Simulation summary

We ran r2SCAN+rVV10 on Mg2Si(111) (Fm-3m) grown on Li2S(110) (Fm-3m), lattice match 2 and found that its ideal work of separation is 0.807 J m⁻², its shortest distance across the interface is 2.45 angstrom and its dipole-induced potential shift at the interface is 0.103 eV.
We ran r2SCAN+rVV10 on Fe(100) (Im-3m) grown on NdOCl(001) (P4/nmm) (remark: this method failed a lab check: work of separation) and found that its ideal work of separation is 0.433 J m⁻².
When a CaO(100) (Fm-3m)/SrGd2O4(001) (Pnma) stack is calculated with r2SCAN+rVV10 with HSE06 band edges (remark: 4f levels left out), the ΔEv (CaO relative to SrGd2O4) is 0.110 eV and the ΔEc (CaO relative to SrGd2O4) is 0.334 eV.
We ran DFT (r2SCAN) on amorphous SiO2/HfO2 with a mixed-oxide dipole layer (50% Be, 50% Mg) (remark: a learned potential made the glass) and found that its change in thickness on adding the layer is 1.30 angstrom and its formation energy per cation from the crystalline oxide is 0.289 eV.
We ran r2SCAN+rVV10 with HSE06 band edges on a RbF(100) (Fm-3m)/Pb2OClF(010) (Cmme) stack and found that its ΔEv (RbF relative to Pb2OClF) is -0.797 eV and its ΔEc (RbF relative to Pb2OClF) is 3.61 eV.
We ran r2SCAN+rVV10 with HSE06 band edges on a NaF(100) (Fm-3m)/LaCuO2(11-20) (R-3m) stack, lattice match 2 and found that its ΔEv (NaF relative to LaCuO2) is -3.92 eV and its ΔEc (NaF relative to LaCuO2) is 1.10 eV.
When P63/mmc Ti(0001) on I4/mmm KAgO(101) is calculated with r2SCAN+rVV10 with HSE06 band edges (remark: this method failed a lab check: a barrier's change between two metals on one substrate), the Schottky barrier Φn is 0.761 eV and the Schottky barrier Φp is 2.20 eV.
When ordered In0.75Ga0.25N in I-42m is calculated with hybrid DFT (HSE06), the calculated minimum direct band gap is 0.93 eV and the calculated band gap with SOC is 0.92 eV.
We ran r2SCAN+rVV10 with HSE06 band edges on Pm-3m ScF3(100) on I4mm Pb2ZrTiO6(110) [perovskite (100)] and found that its ΔEv (ScF3 relative to Pb2ZrTiO6) is -3.35 eV.
We ran r2SCAN+rVV10 on Im-3m Mo(110) on R-3m CdCl2(0001), fit 2 and found that its shortest distance across the interface is 2.52 angstrom and its dipole-induced potential shift at the interface is 0.104 eV.
When Hf9HgSn2 in P63/mmc is calculated with DFT (r2SCAN), the ΔEf is -0.2 eV atom⁻¹.
We ran r2SCAN+rVV10 on ZrO2(110) (Fm-3m) grown on Ca2Al2O5(010) (Ima2) and found that its ideal work of separation is 2.04 J m⁻², its shortest distance across the interface is 1.76 angstrom and its dipole-induced potential shift at the interface is -0.760 eV.
We ran r2SCAN+rVV10 on Pd4Se(001) (P-421c) grown on MgSb2O6(001) (P42/mnm) (remark: this method failed a lab check: work of separation) and found that its ideal work of separation is 2.07 J m⁻².
We ran r2SCAN+rVV10 on Sb2S3(100) (Pnma) grown on C(110) (Fd-3m) and found that its ideal work of separation is 1.48 J m⁻² and its shortest distance across the interface is 1.92 angstrom.
We ran r2SCAN+rVV10 with HSE06 band edges on a CsBr(110) (Pm-3m)/ZnTe(110) (F-43m) stack and found that its ΔEv (CsBr relative to ZnTe) is -0.928 eV and its ΔEc (CsBr relative to ZnTe) is 2.60 eV.
When Pnma Mg2SiO4(100) on R-3m RbDyO2(0001) is calculated with r2SCAN+rVV10 with HSE06 band edges (remark: 4f levels left out), the ΔEv (Mg2SiO4 relative to RbDyO2) is -3.61 eV and the ΔEc (Mg2SiO4 relative to RbDyO2) is -1.86 eV.